Calculated properties

AM05 gives monoclinic Sc₂Ga₃AlN₆ (space group C2/m) a calculated largest gap near EF of 1.610 eV and a calculated E_LUMO − E_HOMO of 1.610 eV.
HSE06 gives tungsten incorporated on the zirconium sublattice in Ruddlesden-Popper Ba₂ZrO₄ (space group I4/mmm) (1 in 5) a calculated largest gap near EF of 2.746 eV, a calculated E_LUMO − E_HOMO of 1.101 eV and a total magnetic moment per cell of 2 Bohr magnetons.
vdW-DF-cx gives cubic SiN₂ (space group Pa-3) a calculated largest gap near EF of 5.182 eV and a calculated E_LUMO − E_HOMO of 5.182 eV.
r²SCAN0 gives rhombohedral Bi2Se3 (space group R-3m) a calculated largest gap near EF of 1.554 eV and a calculated E_LUMO − E_HOMO of 1.554 eV. In the lab, it shows a band gap of 0.27 eV (tetradymite, 298 K).
DD-RSH-CAM predicts that a neutral tellurium vacancy (next to 1 Be) in orthorhombic BeCd₂HgTe₄ (space group Pmm2) (32-atom cell) has a calculated largest gap near EF of 1.610 eV and a calculated E_LUMO − E_HOMO of 1.610 eV.
HSE06 predicts that oxygen incorporated on the nitrogen sublattice (site 3 of 4) in monoclinic Y₆ScInN₈ (space group P2/m) (1 in 16) has a calculated largest gap near EF of 1.386 eV and a calculated E_LUMO − E_HOMO of 0.000 eV.
RS-DDH gives monoclinic ZrSn₃S₇Se (space group Pm) a calculated largest gap near EF of 1.208 eV and a calculated E_LUMO − E_HOMO of 1.208 eV.
r2SCAN predicts that a neutral sulfur vacancy in triclinic Cu₂InAlSSe₃ (space group P1) (40-atom cell) has a calculated largest gap near EF of 0.830 eV and a calculated E_LUMO − E_HOMO of 0.830 eV.
HSE06 predicts that a neutral Al interstitial in InGa5Al2N8 (space group P-42m) (32-atom cell) has a calculated largest gap near EF of 1.569 eV and a calculated E_LUMO − E_HOMO of 0.000 eV.
HSE06 predicts that a neutral tin vacancy in a sheet of Sn₂PtS₆ (27-atom cell) has a calculated largest gap near EF of 1.817 eV and a calculated E_LUMO − E_HOMO of 1.817 eV.
DD-RSH-CAM gives Ta2O5 (space group Cmmm) a calculated largest gap near EF of 4.733 eV and a calculated E_LUMO − E_HOMO of 4.733 eV. Measurements on Ta2O5 (orthorhombic) find a band gap of 4.1 eV.
EV93 predicts that Mg3BN3 (space group P4/mmm) has a calculated largest gap near EF of 0.727 eV and a calculated E_LUMO − E_HOMO of 0.727 eV.
HSE06 gives iron incorporated on the tungsten sublattice in orthorhombic WO₃ (space group Pbcn) (1 in 8) (remark: doubtful: the cell isn't fully relaxed) a calculated largest gap near EF of 2.229 eV, a calculated E_LUMO − E_HOMO of 2.229 eV, a total magnetic moment per cell of 2 Bohr magnetons and a largest local magnetic moment (spin contribution) of 1.917 Bohr magnetons. Experimentally, undoped WO3 (P21/c) has a band gap of 2.75 eV.
HSE06 predicts that chlorine incorporated on the sulfur sublattice in a sheet of SrS₂O₆ (7.14% Cl) has a calculated largest gap near EF of 2.637 eV, a calculated E_LUMO − E_HOMO of 2.637 eV, a total magnetic moment per cell of 1 Bohr magnetons and a largest local magnetic moment (spin contribution) of 0.139 Bohr magnetons.
r²SCAN0 predicts that nitrogen incorporated on the oxygen sublattice (site 2 of 2) in monoclinic NaZnSO₄F (space group C2/c) (1 in 16) (remark: doubtful) has a calculated largest gap near EF of 4.077 eV.
HSE06 predicts that cubic Cs₂SiF₆ (space group Fm-3m) has a calculated largest gap near EF of 9.395 eV and a calculated E_LUMO − E_HOMO of 9.395 eV.
B1WC gives Au substituting for Si in beta-Y2Si2O7 (space group C2/m) (1 in 6) a calculated largest gap near EF of 2.341 eV, a calculated E_LUMO − E_HOMO of 1.821 eV, a total magnetic moment per cell of 1 Bohr magnetons and a largest local magnetic moment (spin contribution) of 0.481 Bohr magnetons.
HSE06 predicts that HgZnSSe (space group Cm) has a calculated largest gap near EF of 0.662 eV and a calculated E_LUMO − E_HOMO of 0.662 eV.
HSE06 predicts that a neutral yttrium vacancy in cubic YGaF₆ (space group Fm-3m) (32-atom cell) has a calculated largest gap near EF of 7.923 eV, a calculated E_LUMO − E_HOMO of 0.060 eV, a total magnetic moment per cell of 3 Bohr magnetons and a largest local magnetic moment (spin contribution) of 0.440 Bohr magnetons.
HSE03 predicts that monoclinic Ca₂YAgSe₄ (space group P2/m) has a calculated largest gap near EF of 1.260 eV and a calculated E_LUMO − E_HOMO of 1.260 eV.
optB86b-vdW predicts that gallium incorporated on the indium sublattice (site 7 of 8) in monoclinic In₈Te₃Se₃S₂ (space group Pm) (1 in 16) has a calculated largest gap near EF of 0.317 eV and a calculated E_LUMO − E_HOMO of 0.317 eV.
WC gives lead incorporated on the aluminum sublattice (next to 2 As and 2 Sb) in orthorhombic Al₄PAsSb₂ (space group Amm2) (1 in 24) a calculated largest gap near EF of 0.380 eV and a calculated E_LUMO − E_HOMO of 0.000 eV.
HSE06 predicts that Cd3ZnS4 (space group R3m) has a calculated largest gap near EF of 2.228 eV and a calculated E_LUMO − E_HOMO of 2.228 eV.
r2SCAN gives indium incorporated on the nickel sublattice in orthorhombic BaNiO₂ (space group Cmcm) (1 in 8) a calculated largest gap near EF of 0.307 eV and a calculated E_LUMO − E_HOMO of 0.017 eV.
vdW-DF predicts that a neutral barium-on-potassium antisite in trigonal K₂BaMnV₂O₈ (space group P-3m1) (28-atom cell) (remark: doubtful: the moment doesn't fit the electron count, so bands are partly filled on this k-mesh) has a calculated largest gap near EF of 1.407 eV and a calculated E_LUMO − E_HOMO of 0.000 eV.
GW (G0W0@PBE) predicts that triclinic BaPtS₆ (space group P-1) has a calculated largest gap near EF of 2.437 eV and a calculated E_LUMO − E_HOMO of 2.437 eV.
HSE06 predicts that indium incorporated on the copper sublattice in stannite-type Cu₂HgSiTe₄ (1 in 8) has a calculated largest gap near EF of 0.559 eV and a calculated E_LUMO − E_HOMO of 0.000 eV.
HISS gives sulfur incorporated on the oxygen sublattice (site 8 of 9) in wollastonite-type CaGeO₃ (1 in 18) a calculated largest gap near EF of 6.086 eV and a calculated E_LUMO − E_HOMO of 6.086 eV.
GW (G0W0@r²SCAN) predicts that monoclinic CsRbTl₂I₄ (space group P2/m) has a calculated largest gap near EF of 4.687 eV and a calculated E_LUMO − E_HOMO of 4.687 eV.
DD-PBE0 gives a neutral sodium vacancy in cubic Na₂LiRhH₆ (space group Fm-3m) (40-atom cell) a calculated largest gap near EF of 3.188 eV, a calculated E_LUMO − E_HOMO of 0.000 eV, a total magnetic moment per cell of 1 Bohr magnetons and a largest local magnetic moment (spin contribution) of 0.065 Bohr magnetons.
rVV10 gives a neutral Bi-on-Se antisite (site 2 of 2) in HBiSe2O6 (space group Cmc21) (60-atom cell) a calculated largest gap near EF of 2.883 eV and a calculated E_LUMO − E_HOMO of 0.194 eV.
HSE06 predicts that trigonal CsRbCd₂P₂ (space group P-3m1) has a calculated largest gap near EF of 0.991 eV and a calculated E_LUMO − E_HOMO of 0.991 eV.